Calculated properties

monoclinic Mg4 Se5 Zn1 (space group P2₁) by hybrid DFT (HSE06) → calculated electronic band gap 3.46 eV